Calculated properties

crystal	symmetry	case	method	remark	result
V3Mo2	#166	(11-20) facet, 6.3 Å thick film	DFT (LDA)	doubtful: it includes the strain energy of another functional's geometry	specific surface energy 3.3 J/m2
1T-vanadium diselenide	-	tin on the vanadium site, 1 out of 9	BEEF-vdW	not the ground state; doubtful	electronic DOS in a window of about ±0.4 eV centered on the Fermi energy 0.695 states/eV per atom
Ti2TaRu6Al3	#164	neutral ruthenium monovacancy (next to 4 Al and 4 Ti), 36-atom supercell, elemental reference states	DFT-PBEsol	-	formation energy 2.5 eV
UIr2Si2	#129	(100) facet, 6.1 Å thick film	rVV10	not the ground state; doubtful: it includes the strain energy of another functional's geometry	specific surface energy 1.9 J/m2